crystal & space group & system & measured & theory & remark & result \\
\hline
monoclinic ZrO2 & P21/c & (110) surface, 10.9 Å film & ZrO2 (monoclinic, P21/c): mean surface energy = 1.9 J/m² (surface enthalpy, derived from experimental data) & rigid-ion Morse (force field) & - & surface energy per unit area 2.39 J/m² \\
(100) VZnGa$_2$ surface & I$\bar{4}$m2 & 5.4-Å-thick slab & - & GGA-PBEsol & - & work function Φ 4.36 eV \\
K3SeO4F & I4/mcm & H substituting for F, 1 in 4 & - & r²SCAN & - & lattice parameter a 7.316 Å; cell parameter along the c axis 11.44 Å; average nearest-neighbor distance at the 6-coordinate dopant site 2.795 Å; ΔV$_{atom}$/V$_{atom}$ 1.030 % \\
ordered AlTeBr$_{0.25}$Cl$_{0.25}$I$_{0.5}$ & P1 & - & - & DD-PBE0 & - & calculated band gap 3.25 eV \\
Pd$_2$Zn$_3$ & R$\bar{3}$m & Ga-on-Zn substitution (Ga$_{Zn}$) (next to 6 Pd and 8 Zn), site fraction 1/21 & - & HSE & - & energy of substitution -0.32 eV \\
MnFe$_2$Co$_2$ & Fmmm & - & - & GGA-PBEsol & - & density of states N(E) averaged over approximately E$_F$ ± 0.2 eV 1.382 states/eV per atom; DOS spin polarization near E$_F$ -18.51 %; largest atomic spin magnetic moment 2.243 μ_B \\
matlockite-type BaFCl & P4/nmm & neutral Ba interstitial, 24-atom cell & - & GGA-PBEsol & - & total magnetization of the cell 1.927 μ_B; largest atomic spin magnetic moment 0.196 μ_B \\
ZrTi4 & I4/m & - & - & GGA-PBEsol & without LO-TO splitting & highest-frequency Γ mode without LO–TO splitting 228 cm⁻¹ \\
Ni$_2$B & I4/mcm & Ta-on-Ni substitution (Ta$_{Ni}$), site fraction 1/16 & - & PET-OMat-S (machine-learned potential) & - & energy of substitution 0.31 eV \\
Ga7P3As2Sb2 & Cm & neutral P vacancy (site 2 of 3), 42-atom cell & - & r²SCAN & doubtful: the moment doesn't fit the electron count, so bands are partly filled on this k-mesh & total magnetization of the cell 0.555 μ_B; largest atomic spin magnetic moment 0.049 μ_B \\
(010) Sc$_2$Se$_3$ surface & P2$_1$/m & 9.5-Å-thick slab & - & HSE & - & surface energy per unit area 0.71 J/m² \\
MoOBr4 & I4 & neutral O vacancy, 30-atom cell & - & LDA & - & calculated highest occupied to lowest unoccupied eigenvalue gap 0.000 eV \\
(110) LiTaCoGa surface & F$\bar{4}$3m & 10.3-Å-thick slab & - & GGA-PBEsol & - & surface energy per unit area 2.28 J/m² \\
Ge$_2$Si$_3$C$_3$ & Amm2 & neutral Si vacancy (V$_{Si}$) (3-fold site), 32-atom simulation cell, with respect to the elemental phases & - & PET-OMat-S (machine-learned potential) & - & formation energy E$_f$ -0.30 eV \\
V3Mo & Fm-3m & W substituting for Mo, 1 in 8 & - & GGA-PBEsol & - & energy of substitution 0.08 eV \\
orthorhombic BeSiN$_2$ & Pna2$_1$ & As-on-N substitution (As$_{N}$) (site 2 of 2), site fraction 1/32 & - & GGA-PBEsol & doubtful: the cell isn't fully relaxed & energy of substitution 6.36 eV \\